Calculations on the reaction O-H* + Mo(PhEt)2 → O-Mo(PhEt)(PhEt·H)* (Mo(PhEt)2 = bis(ethylbenzene)molybdenum) on amorphous HfO2 with 6.7 OH per nm² (1.19 nm² cell, gas at 10 Pa) with transition-state theory on rev-vdW-DF2//r²SCAN+rVV10 (remark: this method missed its lab check on sticking probabilities; a lower path may exist; crowded by its periodic images; one patch of a glass that a learned potential made; the product can fall back, so it assumes a further step that takes 1 s) yield a log10 of the net turnover frequency in s⁻¹ at 150 °C, neglecting competing reactions of -8.5, a log10 of the net turnover frequency in s⁻¹ at 250 °C, neglecting competing reactions of -9.9, a log10 of the net turnover frequency in s⁻¹ at 350 °C, neglecting competing reactions of -10.8 and a log10 of the net turnover frequency in s⁻¹ at 450 °C, neglecting competing reactions of -11.5. Calculations on the reaction [C2H5S]* + MoCl5 → Cl* + [C2H5S]MoCl4* at a full inhibitor layer of diethyl disulfide (bound by Et2S2 → 2 C2H5S*; 2.8 per nm²) on bare TiN(100) (1.78 nm² cell, gas at 10 Pa) with transition-state theory on rev-vdW-DF2//r²SCAN+rVV10 (remark: not checked against measurements; from a constrained structure, not a true saddle; its electronic state is in doubt; the adsorbed precursor is ionized, so this holds only at about one per cell; the product can fall back, so it assumes a further step that takes 1 s; the top may be a constrained point on the way into the layer; with estimated vibrations) yield a log10 of the net turnover frequency in s⁻¹ at 250 °C, neglecting competing reactions of -8.6, a log10 of the net turnover frequency in s⁻¹ at 400 °C, neglecting competing reactions of -10.1 and a log10 of the net turnover frequency in s⁻¹ at 550 °C, neglecting competing reactions of -10.9. With transition-state theory on optB88-vdW//r²SCAN+rVV10, we obtain for the reaction O-H* + HfCl4 → O-HfCl3* + HCl on Si0.5Ge0.5(100), with OH on each dimer's Si and H on its Ge, on alternate sides of the row (1.22 nm² cell, gas at 10 Pa) (remark: r2SCAN+rVV10 missed its lab check on sticking probabilities; one random arrangement of the alloy) a log10 of the net turnover frequency in s⁻¹ at 150 °C, neglecting competing reactions of 4.1, a log10 of the net turnover frequency in s⁻¹ at 250 °C, neglecting competing reactions of 4.1, a log10 of the net turnover frequency in s⁻¹ at 350 °C, neglecting competing reactions of 3.8 and a log10 of the net turnover frequency in s⁻¹ at 450 °C, neglecting competing reactions of 3.5. With transition-state theory on HSE06-D3(BJ)//r²SCAN+rVV10, we obtain for the reaction O-[C10H23Si]* + MoO2Cl2 → O-MoOCl2(O[C10H23Si])* at a full inhibitor layer of (dimethylamino)dimethyl(octyl)silane (bound by SiMe2(nOct)(NMe2) + H* → SiC10H23* + C2H7N; 2.8 per nm²) on OH-terminated amorphous SiO₂ (4.1 OH nm⁻²) (1.45 nm² supercell, gas pressure 10 Pa) (remark: not checked against measurements; an unconfirmed saddle; one patch of a glass that a learned potential made; the product can fall back, so it assumes a further step that takes 1 s; the slab has a lower form; with estimated vibrations) a log10 of the net turnover frequency in s⁻¹ at 250 °C, neglecting competing reactions of -15.5, a log10 of the net turnover frequency in s⁻¹ at 400 °C, neglecting competing reactions of -12.8 and a log10 of the net turnover frequency in s⁻¹ at 550 °C, neglecting competing reactions of -12.8. Calculations on the reaction [C4H10O3P]* + Ru(tmm)(CO)3 → [C4H10O3P]Ru(tmm)(CO)2* + CO (Ru(tmm)(CO)3 = tricarbonyl(trimethylenemethane)ruthenium) at a full inhibitor layer of butylphosphonic acid (bound by BuPO3H2 + OH* → PC4H10O3* + H2O; 4.7 per nm²) on OH-terminated amorphous Ta₂O₅ (4.7 OH nm⁻²) (1.27 nm² supercell, gas pressure 10 Pa) with transition-state theory on ωB97M-V//r²SCAN+rVV10 (remark: not checked against measurements; a higher saddle may lie on the way; from a constrained structure, not a true saddle; one patch of a glass that a learned potential made; the separated products may be too high; the slab has a lower form; with estimated vibrations) yield a log10 of the net turnover frequency in s⁻¹ at 150 °C, neglecting competing reactions of -23.9, a log10 of the net turnover frequency in s⁻¹ at 250 °C, neglecting competing reactions of -19.5 and a log10 of the net turnover frequency in s⁻¹ at 350 °C, neglecting competing reactions of -16.5. Calculations on the reaction Hf(NMe2)4 → C8H23HfN4* + H* (by C-H scission; Hf(NMe2)4 = tetrakis(dimethylamido)hafnium) at a full inhibitor layer of butanal (bound by butanal → C4H7O* + ½ H2; 6.1 per nm²), less one molecule per cell, on bare Co(0001) (1.47 nm² cell, gas at 10 Pa) with transition-state theory on r²SCAN+rVV10 (remark: not checked against measurements; a product has no bond to the surface, and might desorb; an unconfirmed saddle; assumes that the H is carried off; the inhibitors move aside, over an unknown barrier; the reference layer relaxed to a lower form; with estimated vibrations) yield a log10 of the net turnover frequency in s⁻¹ at 150 °C, neglecting competing reactions of -20.6, a log10 of the net turnover frequency in s⁻¹ at 250 °C, neglecting competing reactions of -17.7 and a log10 of the net turnover frequency in s⁻¹ at 350 °C, neglecting competing reactions of -15.7. Calculations on the reaction [C4H9O3P]H* + HfCl4 → [C4H9O3P]HfCl3* + HCl at a full inhibitor layer of butylphosphonic acid (bound by BuPO3H2 + OH* → PC4H10O3* + H2O; 1.4 per nm²) on amorphous WO3 with 4.1 OH per nm² (a model of tungsten's native oxide) (1.46 nm² cell, gas at 10 Pa) with transition-state theory on r²SCAN+rVV10 (remark: not checked against measurements; an unconfirmed saddle; one patch of a glass that a learned potential made; with estimated vibrations) yield a log10 of the net turnover frequency in s⁻¹ at 150 °C, neglecting competing reactions of 4.2, a log10 of the net turnover frequency in s⁻¹ at 250 °C, neglecting competing reactions of 4.1 and a log10 of the net turnover frequency in s⁻¹ at 350 °C, neglecting competing reactions of 4.1. With transition-state theory on HSE06-D3(BJ)//r²SCAN+rVV10, we obtain for the reaction C2H3O2* + H2 → AcOH + H* at a full inhibitor layer of acetic acid (bound by AcOH + OH* → C2H3O2* + H2O; 4.1 per nm²) on amorphous MoO₃ slab with a surface OH density of 4.1 per nm², modeling the native oxide on molybdenum (1.46 nm² supercell, gas pressure 10 Pa) (remark: r2SCAN+rVV10 missed its lab check on layers' densities and losses; an upper limit; from a constrained structure, not a true saddle; one patch of a glass that a learned potential made; the loss may only thin the layer; the reference surface relaxed to a lower form; with estimated vibrations) a log10 of the net turnover frequency in s⁻¹ at 150 °C, neglecting competing reactions of -8.4, a log10 of the net turnover frequency in s⁻¹ at 250 °C, neglecting competing reactions of -6.0, a log10 of the net turnover frequency in s⁻¹ at 350 °C, neglecting competing reactions of -4.4 and a log10 of the net turnover frequency in s⁻¹ at 450 °C, neglecting competing reactions of -3.2. With transition-state theory on HSE06-D3(BJ)//r²SCAN+rVV10, we obtain for the reaction O-H* + MoO2Cl2 → O-MoO2Cl* + HCl at a full inhibitor layer of (dimethylamino)dimethyl(octyl)silane (bound by SiMe2(nOct)(NMe2) + H* → SiC10H23* + C2H7N; 2.7 per nm²) on OH-terminated amorphous Al₂O₃ (7.2 OH nm⁻²) (1.11 nm² supercell, gas pressure 10 Pa) (remark: not checked against measurements; an unconfirmed saddle; one patch of a glass that a learned potential made; the slab has a lower form; with estimated vibrations) a log10 of the net turnover frequency in s⁻¹ at 250 °C, neglecting competing reactions of -7.5, a log10 of the net turnover frequency in s⁻¹ at 400 °C, neglecting competing reactions of -6.3 and a log10 of the net turnover frequency in s⁻¹ at 550 °C, neglecting competing reactions of -5.4. Calculations on the reaction [C4H9S]* + Ru(dmpd)2 → dmpd* + [C4H9S]Ru(dmpd) (Ru(dmpd)2 = bis(2,4-dimethylpentadienyl)ruthenium) at a full inhibitor layer of butanethiol (bound by BuSH → C4H9S* + ½ H2; 6.1 per nm²), less one molecule per cell, on bare Cu(111) (1.48 nm² cell, gas at 10 Pa) with transition-state theory on optB88-vdW//r²SCAN+rVV10 (remark: not checked against measurements; an inhibitor lifts off the surface, over an unknown barrier; from a constrained structure, not a true saddle; the final products' energy is unknown; with estimated vibrations) yield a log10 of the net turnover frequency in s⁻¹ at 150 °C, neglecting competing reactions of -45.8, a log10 of the net turnover frequency in s⁻¹ at 250 °C, neglecting competing reactions of -37.2 and a log10 of the net turnover frequency in s⁻¹ at 350 °C, neglecting competing reactions of -31.3. Calculations on the reaction MoCl5 → MoCl4* + Cl* at a full inhibitor layer of (3-aminopropyl)triethoxysilane (bound by APTES → SiC7H18NO2* + C2H5O*; 1.3 per nm²) on clean tungsten (110) surface (1.48 nm² supercell, gas pressure 10 Pa) with transition-state theory on r²SCAN+rVV10 (remark: not checked against measurements; from a constrained structure, not a true saddle; other bonds change too; the adsorbed precursor is ionized, so this holds only at about one per cell; the reference layer relaxed to a lower form; with estimated vibrations) yield a log10 of the net turnover frequency in s⁻¹ at 250 °C, neglecting competing reactions of 4.1, a log10 of the net turnover frequency in s⁻¹ at 400 °C, neglecting competing reactions of 4.1 and a log10 of the net turnover frequency in s⁻¹ at 550 °C, neglecting competing reactions of 4.0. Calculations on the reaction SiH2(NEt2)2 → C8H21N2Si* + H* (by C-H scission; SiH2(NEt2)2 = bis(diethylamino)silane) at a full inhibitor layer of butanethiol (bound by BuSH → C4H9S* + ½ H2; 5.7 per nm²), less one molecule per cell, on clean ruthenium (0001) surface (1.57 nm² supercell, gas pressure 10 Pa) with transition-state theory on rev-vdW-DF2//r²SCAN+rVV10 (remark: not checked against measurements; an unconfirmed saddle; assumes that the H is carried off; with estimated vibrations) yield a log10 of the net turnover frequency in s⁻¹ at 150 °C, neglecting competing reactions of -12.3, a log10 of the net turnover frequency in s⁻¹ at 250 °C, neglecting competing reactions of -10.6 and a log10 of the net turnover frequency in s⁻¹ at 350 °C, neglecting competing reactions of -9.5. Calculations on the reaction MoF6 → MoF6* (between the inhibitors) at a full inhibitor layer of butanal (bound by butanal → C4H7O* + ½ H2; 5.9 per nm²), less one molecule per cell, on clean molybdenum (110) surface (1.54 nm² supercell, gas pressure 10 Pa) with transition-state theory on r²SCAN+rVV10 (remark: not checked against measurements; from a constrained structure, not a true saddle; other bonds change too; the adsorbed precursor is ionized, so this holds only at about one per cell; the top may be a constrained point on the way into the layer; with estimated vibrations) yield a log10 of the net turnover frequency in s⁻¹ at 250 °C, neglecting competing reactions of 4.2, a log10 of the net turnover frequency in s⁻¹ at 400 °C, neglecting competing reactions of 4.1 and a log10 of the net turnover frequency in s⁻¹ at 550 °C, neglecting competing reactions of 4.1. With transition-state theory on optB88-vdW//r²SCAN+rVV10, we obtain for the reaction Co(C5H5)* + H2 → CoH(C5H5)* + H* (with that H on an atom that held the fragment) on amorphous Si3N4 with 4.3 NH2 and 4.3 NH per nm², carrying the product of N-H* + CoCp2 → N-Co(C5H5)* + CpH (1.16 nm² supercell, gas pressure 10 Pa) (remark: not checked against measurements; a bond of the adsorbed molecule is much longer than in the gas; includes a rearrangement of the surface; its edge-sharing tetrahedra may be unusually reactive; one patch of a glass that a learned potential made; the precursor's own reaction is doubtful; the product can fall back, so it assumes a further step that takes 1 s; the reference surface relaxed to a lower form; the slab has a lower form) a log10 of the net turnover frequency in s⁻¹ at 150 °C, neglecting competing reactions of -6.9, a log10 of the net turnover frequency in s⁻¹ at 250 °C, neglecting competing reactions of -7.6, a log10 of the net turnover frequency in s⁻¹ at 350 °C, neglecting competing reactions of -8.1 and a log10 of the net turnover frequency in s⁻¹ at 450 °C, neglecting competing reactions of -8.5. Calculations on the reaction MoCl5 → MoCl4* + Cl* at a full inhibitor layer of butylphosphonic acid (bound by BuPO3H2 → PC4H10O3* + H*; 2.8 per nm²), less one molecule per cell, on wurtzite CoO(0001) with 5.7 bridging OH per nm² (a model of cobalt's native oxide) (1.40 nm² cell, gas at 10 Pa) with transition-state theory on HSE06-D3(BJ)//r²SCAN+rVV10 (remark: not checked against measurements; a surface atom is drawn up, over an unknown barrier; from a constrained structure, not a true saddle; in the adsorbed product the ligand only bridges to the surface; its electronic state is in doubt; the product can fall back, so it assumes a further step that takes 1 s; with estimated vibrations) yield a log10 of the net turnover frequency in s⁻¹ at 250 °C, neglecting competing reactions of 4.1, a log10 of the net turnover frequency in s⁻¹ at 400 °C, neglecting competing reactions of 4.1 and a log10 of the net turnover frequency in s⁻¹ at 550 °C, neglecting competing reactions of 3.8.